Computed values

formula; space group; method; remark; result
La2Rh3IrAs4; P-4m2; r²SCAN; -; "d ln μ/d ln V of the magnetic moment μ 9.60; inverse volume compressibility 143 GPa"
orthorhombic lithium barium samarium sulfide (LiBaSmS3); Pnma, No. 62; r²SCAN; 4f levels left out; "E_above_hull 0.0 meV/atom; calculated density 4.39 g cm⁻³"
triclinic C18H34MnN4O14; P-1, No. 2; r²SCAN+rVV10; -; "conduction-band density-of-states effective mass 6.1 mₑ; 300 K effective density of conduction-band states NC 3.8e+20 per cm³; CB1–CB2 separation within the CBM spin channel 0.20 eV; exchange splitting between the conduction band minima of the two spin channels 0.00 eV; hole DOS mass mdh 11 mₑ; effective density of states for holes at T = 300 K 9.2e+20 per cm³"
monoclinic aluminum tin sulfide (AlSnS2); C2/c, No. 15; r²SCAN+rVV10; -; "3p orbital population per Al atom (occupied states) 1.6; 5s orbital population per Sn atom (occupied states) 1.7; centre of gravity of the occupied Sn 5s states with respect to the top of the valence band -6.55 eV; 5p orbital population per Sn atom (occupied states) 2.0; centre of gravity of the occupied Sn 5p states with respect to the top of the valence band -3.26 eV; 3p orbital population per S atom (occupied states) 4.7"